First-principles data

We ran DFT-r2SCAN on an unsupported (10-11) film with a thickness of 0.78 nm, made of TaSi2 (space group P6222) (20 atomic layers, symmetric Si termination, as-cut d_12 = 0.67 Å to the subsurface Si layer) and found that its relaxed d_1,2 (top layer = 1) is 0.002 Å, its relaxed d_2,3 (top layer = 1) is 0.673 Å and its relaxed d_3,4 (top layer = 1) is 0.479 Å.